Computed values

| Formula | System | Method | Remark | Adsorption energy before reaction (negative if bound) [eV] |
|---|---|---|---|---|
| amorphous SiO2 with a surface OH density of 4.1 nm⁻² | reaction O-H* + SiH3(NiPr2) → O-SiH2(NiPr2)* + H2 (first ligand exchange), 1.45 nm² cell | r²SCAN+rVV10 | not checked against measurements; one patch of a glass that a learned potential made | -1.15 |
| F-terminated Si(111) with one F per top-layer Si atom | etch step (*Si)2SiF2 + Br(g) → (*Si)SiBrF2 + *Si• (Br• breaking the Si-Si back bond; once the site has reacted with 1 F2), 1.15 nm² cell | HSE06-D3(BJ)//r²SCAN+rVV10 | not checked against measurements; an adsorbed atom starts beneath the surface; without the halogen atom's spin-orbit coupling | -0.13 |